Calculated properties

Formula, Space group, Theory, Result
Cu1 Mn4 S8, "F-43m, no. 216", r2SCAN, imaginary dielectric function ε2 (interband only) at 0.5 eV 6.8; imaginary dielectric function ε2 (interband only) at 0.75 eV 9.8; imaginary dielectric function ε2 (interband only) at 1 eV 13; imaginary dielectric function ε2 (interband only) at 1.25 eV 14; imaginary dielectric function ε2 (interband only) at 1.5 eV 16; imaginary dielectric function ε2 (interband only) at 2 eV 12
Sr2NpTiO6, C2/m, r²SCAN+U, E_f -3.4 eV atom⁻¹
Au1 Cs1 Np1 Te3, "Cmcm, no. 63", r²SCAN+rVV10, n-type DOS effective mass 7.1 m_0; effective DOS Nc (T = 300 K) 4.7e+20 per cm³; energy of the next same-spin conduction band above the lowest conduction band 0.00 eV; hole effective mass 1.2 m_0; density of states effective mass of holes 3.2 m_0; effective density of states in the valence band at room temperature 1.5e+20 per cm³
Ba3GeAs4, Pnma, r²SCAN+rVV10, hydrostatic pressure coefficient of the energy gap 42.1 meV/GPa; calculated V(dE_g/dV) -1.60 eV; calculated hydrostatic deformation potential of the lowest direct gap (dE/d ln V) -2.00 eV; B 38.0 GPa
C20H40Ag2N2O6S8, P-1, r²SCAN+rVV10, E_f -0.2 eV atom⁻¹
Ba1 K2 O12 Pu3, "P-1, no. 2", r²SCAN+U, distance to the convex hull 67 meV per atom; ρ 6.01 g cm⁻³
Ag2 F5, "C2/m, no. 12", HSE06, magnitude of the largest Ag magnetic moment within atomic spheres 0.56 Bohr magnetons
Ag9 Al2 Ga1, "P4/mmm, no. 123", r2SCAN, average net Bader charge per Ag atom -0.25 e; average net Bader charge per Ga atom 0.25 e; average net Bader charge per Al atom 1.02 e